Simulation summary

Calculations on a Ta substitutional on Zr next to a La substitutional on Zr in monoclinic zirconium dioxide (charge +1, spin 1/2, about C1 symmetry, nucleus: Ta with 7 O at 1.90 to 2.33 Å, part of the defect, 2.12 Å from the atom with the most spin) with HSE (remark: transition-metal guests' couplings missed their lab check; a lower, rearranged state exists; the isotropic part lacks core polarization; in a test radical the isotropic part was over 25% off the all-electron value) yield a ¹⁸¹Ta anisotropic hyperfine parameter b (A∥ = a + 2b) of 2.79 MHz. Calculations on a Ta substitutional on Hf next to a La substitutional on Zr in ordered Hf$_{0.5}$Zr$_{0.5}$O$_{2}$ (Pc, No. 7) (polar orthorhombic phase, Hf and Zr in alternate (001) planes, charge -1, spin 1/2, about C1 symmetry, nucleus: Ta with 7 O at 1.93 to 2.30 Å, part of the defect and with the most spin) with HSE (remark: transition-metal guests' couplings missed their lab check; the orbital term is left out, and may be large; the isotropic part lacks core polarization; in a test radical the isotropic part was over 25% off the all-electron value) yield a ¹⁸¹Ta anisotropic hyperfine parameter b (A∥ = a + 2b) of -73.6 MHz.